First-principles data

DFT-PBEsol predicts that the (100) surface of TiVCo2Si2 in Pmn21 (7.2 Å film) has an average DOS within approximately ±0.2 eV of the Fermi level of 1.183 states/eV per atom. rev-vdW-DF2 gives the Co2Cu (0 0 1) surface in P2/m, #10 (thickness t = 12.1 Å) an average DOS within approximately ±0.2 eV of the Fermi level of 1.109 states/eV per atom, a spin polarization near the Fermi level of -70.51 % and a max. atomic spin moment m_s of 1.685 μB. WC gives a neutral vacant Hg site (site 6 of 6) in Hg6SSe2Te3 in P3m1, #156 (relative to the pure elements, supercell of 36 atoms) (remark: doubtful: it includes the strain energy of another functional's geometry) a defect formation energy of 2.04 eV. SevenNet-0 (machine-learned potential) gives Mg2TiGeO6 in R3, #146 a B_0 of 161 GPa. DFT-PBEsol gives the (110) surface of rock-salt PbSe in Fm-3m (8.6 Å film) a VBM depth below vacuum of 4.76 eV. PBE+rVV10L gives YBi2SbS6 in Cm, #8 a calculated minimum direct band gap of 1.124 eV. DFT-PBEsol predicts that a sheet of ordered WTe0.25S1.75 (remark: doubtful) has a VBM depth below vacuum of 5.61 eV. hybrid DFT (HSE06) predicts that Pb3SnO4 in Pm, #6 has a calculated minimum direct band gap of 2.454 eV. HSE06@PBE gives a sheet of InAlS3 in Cm, #8 (thickness of 2 layers) (remark: doubtful) a VBM depth below vacuum of 7.08 eV. r2SCAN+rVV10 predicts that a sheet of β-H2CoO2 (thickness of 3 layers) has an E_vac − E_F of 1.87 eV. SevenNet-0 (machine-learned potential) gives ordered Cd0.5Mg0.5Al1.5Ga0.5O4 in R3m, #160 an enthalpy of formation of -2.52 eV per atom. MACE-MPA-0 (machine-learned potential) predicts that the CaMgH4 (1 0 0) surface in P21/m, #11 (thickness t = 5.8 Å) has a surface energy per unit area of 0.85 J m⁻². DFT-PBE predicts that neutral antisite Ga on the As sublattice in gallium arsenide (GaAs) (54 atoms per supercell) (remark: doubtful: the moment doesn't fit the electron count, so bands are partly filled on this k-mesh) has a total magnetization of the cell of 0.749 μB and a max. atomic spin moment m_s of 0.074 μB. DFT (r2SCAN) predicts that Ni2Cu3Al5 in Cm, #8 has an average DOS within approximately ±0.4 eV of the Fermi level of 0.277 states/eV per atom. hybrid DFT (HSE06) predicts that a sheet of ordered Hf0.5Zr0.5S2 in P2/m, #10 (thickness of 2 layers) has a calculated VBM–CBM gap of 1.82 eV. PBE+D3(BJ) predicts that a sheet of Bi2Te2Se in R-3m, #166 (layer number N = 1) has a CBM depth below vacuum of 4.46 eV. DFT-PBE predicts that layered LiTiO2 has an average DOS within approximately ±0.4 eV of the Fermi level of 0.402 states/eV per atom. DFT (r2SCAN) gives the WMoN (11-20) surface in R3m, #160 (thickness t = 5.7 Å) an E_vac − E_F of 4.09 eV. HSE06@PBE gives a sheet of Ge2BiSb3Te8 in Cm (1 layer) a calculated minimum direct band gap of 0.906 eV. DFT-PBEsol gives the hexagonal InGaO3 (10-10) surface in P63/mmc, #194 (thickness t = 8.6 Å) a CBM depth below vacuum of 5.00 eV. DFT (LDA) gives SiSeS in Ima2, #46 an average volume per atom of 24.6 Å³/atom. optB86b-vdW gives the (001) surface of Nb2MoSi6 in C222 (19.6 Å film) an E_vac − E_F of 4.09 eV. DFT-PBE gives the ordered GeS0.5Te0.5 (0 1 0) surface in Cm, #8 (thickness t = 12.1 Å) a surface energy per unit area of 0.22 J m⁻². RPBE predicts that the RhCo (11-20) surface in P-6m2, #187 (thickness t = 5.3 Å) (remark: doubtful: it includes the strain energy of another functional's geometry) has a surface energy per unit area of 2.30 J m⁻².